MoH2(cyclo[C(CH2CH2)CHCHCHCH])(EtCp) adsorbed on Mo(110) was studied in optB88-vdW//rev-vdW-DF2 (remark: the same calculation in rev-vdW-DF2 missed its lab check), where its ΔEf (vs. Mo(s), CH4(g), H2(g)) equals 9.58 eV.
(N2)_i in low-density a-InGaZnO4 (ρ = 5.53 g cm⁻³) (at a site beside a void where it rests at charge 0 as an N2 molecule, with N bonded to no metal, and N bonded to no metal, Fermi level at the conduction band minimum, against N2 gas) was studied in DD-PBE0 (remark: a learned potential made the glass; not checked against measurements; without dispersion; one site in one model), where its formation energy of the defect in the 0 charge state equals 0.06 eV.
Within optB88-vdW//rev-vdW-DF2, SiHOC(CF3)(CHC(CF3)(O)) adsorbed on Rh(111) (remark: the same calculation in rev-vdW-DF2 missed its lab check) is found to have a formation energy with gas-phase H2O, CH4, SiH4, HF and H2 molecules as reference of 5.96 eV.
Within RPBE//rev-vdW-DF2, atomic H adsorbed on Ru(0001) precovered with 2.0 CN per nm² (1.02 nm² cell) (remark: the same calculation in rev-vdW-DF2 missed its lab check on clean surfaces) is found to have a formation energy with H2(g) as the reference state of -0.42 eV and an adsorption energy relative to that on the clean surface (positive = destabilized) of 0.05 eV.
Within RPBE//rev-vdW-DF2, CH3NC* on the Mo/N-terminated β-Mo2N(001) surface (remark: the same calculation in rev-vdW-DF2 missed its lab check) is found to have a ΔE_form with CH4, NH3 and H2 gases as the energy reference of 2.63 eV.
the C(CHCH)CHCHCHCH ring adsorbed on Ir(211) was studied in optB88-vdW//rev-vdW-DF2 (remark: the same calculation in rev-vdW-DF2 missed its lab check), where its E_f (vs. CH4(g), H2(g)) equals 5.58 eV.
Within r²SCAN+rVV10//rev-vdW-DF2, Al(N(CH3)2)(C2H5) adsorbed on Al/Sc-terminated Al3Sc(111) (remark: the same calculation in rev-vdW-DF2 missed its lab check) is found to have a ΔEf [Al(s), CH4(g), NH3(g), H2(g) reference] of 1.85 eV.